First-principles data

Formula; Case; Theory; Remark; Energy above the wurtzite film [meV per formula unit]
Zn/Zr co-substituted AlN in the layered hexagonal phase, kept flat, with cation-site fractions of 8.33% and 8.33%, respectively; epitaxially strained to the (0001) plane of the wurtzite phase at -1% biaxial strain, single Al40Zn4Zr4N48 SQS; r²SCAN+rVV10; not checked against measurements; 427.9